DFT results

formula  method  result
Ge in −2% strained Si(001) in the presence of Br (Δμ = −0.35 eV)  Ours   (LDA)  γ 0.594 J m-2; surface-clearing potential -1.08 eV; absolute chemical potential offset from the nearest phase boundary 0.73 eV; ΔE_seg -0.0410 eV
Si in Ge(001) exposed to I at Δμ_I = −0.39 eV  VASP (PBE)  γ 0.713 J m-2; surface stress (mean) -0.568 N/m; absolute chemical potential offset from the nearest phase boundary 0.035 eV; ΔE_seg -0.103 eV